First-principles data

Q: What does LDA (VWN) give for W3Nb (Pm-3n)?
A: The theoretical electronic band gap is 0.0 eV.

Task: estimate the BEEF-vdW result for TiCoGe (P-62m) (+1.2% biaxial strain in the (0001) plane).
Answer: theoretical electronic band gap 0.0 eV

Task: estimate the HSE06 result for LaRhF6 (R-3).
Answer: theoretical electronic band gap 4.5 eV

Q: What does GW (G₀W₀@PBE) give for Li2O (Fm-3m)?
A: The theoretical electronic band gap is 7.3 eV.
Experimentally, it has a band gap of 8.0 eV (single crystal).